Computed values

Within PBEsol, pre-perovskite lead titanate (No. 87) is found to have a hole mass (harmonic mean over directions) of 1.082 m_e.
BaBiFSe2 (No. 129) (uniaxial [110] strain of +1.5%, laterally clamped) was studied in HSE06, where its calculated smallest direct gap equals 1.114 eV, its energy relative to the unstrained cell equals 1.701 meV/atom and its uniaxial stress, positive in tension equals 1.440 GPa.
Within HSE06, AsGa5N2P2 (No. 44) is found to have a calculated band gap of 1.33 eV.
Within PBEsol+DMFT, Al2CrCuRh4 (No. 123) is found to have a calculated band gap of 0.00 eV.
Within rev-vdW-DF2, S3Se3Sn2Ti (No. 146) (+2% [11-20] uniaxial strain) is found to have a volume of 23.9 Å³/atom.
orthorhombic MgSiN2 (Pna21) was studied in AK13, where its hole mass (harmonic mean over directions) equals 1.648 m_e and its median energy of the optical transitions equals 10.64 eV.
IrNi5 (No. 65) was studied in PBEsol+DMFT, where its largest lasting moment of a d shell in the paramagnet equals 0.216 μB, its largest instantaneous moment of a d shell equals 1.054 μB and its mass enhancement of the quasiparticles equals 1.657.
Within r2SCAN, beta-MoSi2 (P6222) (+3% uniaxial strain along [0001]) is found to have a calculated smallest direct gap of 0.755 eV.
Cr2GaN (No. 160) (spin-paired calculation) was studied in AM05, where its density of states within about 0.4 eV of the Fermi level equals 1.053 states/eV per atom.
Within EAM (force field), Ag5Au2 (No. 12) ((100) plane strained biaxially by +2%) is found to have a volume of 17.3 Å³/atom.
H5NCl2 (Imm2) (+3.6% shear strain between [010] and [001]) was studied in r²SCAN+rVV10, where its calculated smallest direct gap equals 5.982 eV.
Within PBEsol, Cu5NiRu4 (No. 156) is found to have a volume of 12.3 Å³/atom.
Al4AsIn3P6 (No. 160) was studied in r2SCAN, where its mean electron effective mass equals 0.37 m_e.
Within HSE06, LaPbRu (No. 129) (remark: without LO-TO splitting) is found to have a highest zone-center phonon frequency of 172 cm-1.
GeNSr2Zn (No. 11) was studied in HSE06, where its bulk modulus equals 49 GPa.
Within DD-r²SCANH, Cl6SiZn (No. 148) (in the CdSiCl6 lattice) is found to have a calculated smallest direct gap of 4.307 eV.
double perovskite FeMoO6Pb2 (in the Ba2FeMoO6 lattice) was studied in WC, where its density of states within about 0.2 eV of the Fermi level equals 0.211 states/eV per atom, its spin polarisation near the Fermi level equals -99.25 % and its largest spin moment on one atom equals 3.606 μB.
Within MN12-L, ScHfAl4 (F-43m) is found to have a reflectance at 589 nm of 63.16 %, a refractive index at 589 nm of 4.181, an extinction coefficient at 589 nm of 4.307, a refractive index at 193 nm of 1.357 and an extinction coefficient at 193 nm of 2.677.
As2CoW (No. 194) was studied in r²SCAN-L, where its density of states within about 0.2 eV of the Fermi level equals 0.533 states/eV per atom.
Within rVV10, C2N2O6Se2 (No. 15) is found to have a lowest optical phonon at the zone centre (negative if imaginary) of 36.15 cm⁻¹.
B1 yttrium nitride ((110) plane strained biaxially by +0.8%) was studied in SOGGA (remark: without LO-TO splitting), where its highest zone-center phonon frequency equals 199 cm-1.
Within HSE12s, HgLi8 (No. 139) is found to have a calculated band gap of 0.00 eV.
Within LDA, FePt5 (No. 65) (FM state) is found to have a calculated band gap of 0.00 eV.
AgCrTi2 (No. 123) (in the Zr2CrAg lattice) was studied in vdW-DF3-opt2, where its density of states within about 0.2 eV of the Fermi level equals 1.015 states/eV per atom.